First-principles data

When AcGaO3 (Pm-3m) is calculated with HSE06, the calculated Eg^dir is 5.04 eV.